Hg₂Zr₄N₃ (space group R-3m)
functional: DFT (PBEsol)
density ρ: 9.67 g cm⁻³
E_hull (compound itself excluded from the hull): 20 meV/atom
DOS(E_F): 0.39 per eV per atom

Zr₃NiPt₂In₂Sb (space group Imm2)
functional: r2SCAN meta-GGA
density ρ: 9.47 g cm⁻³
E_hull (compound itself excluded from the hull): 33 meV/atom
cohesive energy: 5.38 eV atom⁻¹
DOS(E_F): 0.60 per eV per atom

indium arsenide (InAs) (space group P4₂/mnm)
functional: r2SCAN meta-GGA
density ρ: 5.24 g cm⁻³
E_hull (compound itself excluded from the hull): 70 meV/atom
cohesive energy: 2.95 eV atom⁻¹
observed: InAs (F-43m): cohesive energy 604 kJ/mol (298 K, from formation enthalpies); InAs (cubic, F-43m): density 5.667 g/cm³ (300 K)

MgZnSi2O6 (space group R3)
functional: r2SCAN meta-GGA
density ρ: 4.53 g cm⁻³
E_hull (compound itself excluded from the hull): 108 meV/atom
cohesive energy: 5.63 eV atom⁻¹

SrSnO₂ (space group Pmmn)
functional: r²SCAN+rVV10
density ρ: 4.82 g cm⁻³
E_hull (compound itself excluded from the hull): 187 meV/atom
cohesive energy: 4.97 eV atom⁻¹

CsRbPdGe₂ (space group C2)
functional: r²SCAN+rVV10
density ρ: 4.97 g cm⁻³
E_hull (compound itself excluded from the hull): 133 meV/atom
cohesive energy: 3.05 eV atom⁻¹
DOS(E_F): 0.38 per eV per atom

LiBiMgO₄ (space group P4₁22)
functional: r²SCAN+rVV10
density ρ: 6.07 g cm⁻³
E_hull (compound itself excluded from the hull): 33 meV/atom
cohesive energy: 4.32 eV atom⁻¹

Na₂Nb₂Si₃O₁₂ (space group C2/c)
functional: r2SCAN meta-GGA
density ρ: 3.34 g cm⁻³
E_hull (compound itself excluded from the hull): 18 meV/atom
cohesive energy: 6.18 eV atom⁻¹

TlIn(BO3)2 (space group R-3)
functional: r²SCAN+rVV10
density ρ: 6.66 g cm⁻³
E_hull (compound itself excluded from the hull): -2 meV/atom
cohesive energy: 5.52 eV atom⁻¹

Ni₆ZnGa₅ (space group P-3m1)
functional: r2SCAN meta-GGA
density ρ: 8.93 g cm⁻³
E_hull (compound itself excluded from the hull): 29 meV/atom
cohesive energy: 3.99 eV atom⁻¹
DOS(E_F): 0.44 per eV per atom

CsPd₂As₂ (space group Cmcm)
functional: r2SCAN meta-GGA
density ρ: 6.17 g cm⁻³
E_hull (compound itself excluded from the hull): -56 meV/atom
cohesive energy: 3.49 eV atom⁻¹
DOS(E_F): 0.29 per eV per atom

CuBe₂GaTe₄ (space group I-4)
functional: r²SCAN+rVV10
density ρ: 5.60 g cm⁻³
E_hull (compound itself excluded from the hull): 13 meV/atom
cohesive energy: 3.50 eV atom⁻¹